formula	symmetry	case	method	result
Li5CuO4	C2/m, no. 12	-1.5% biaxial strain in the (100) plane, other dimensions held	HSE06+BSE	ground-state direct-exciton binding energy 2.197 eV
NaRbK2OI2	I4mm, no. 107	-	DFT (r2SCAN)	formation energy -1.53 eV atom⁻¹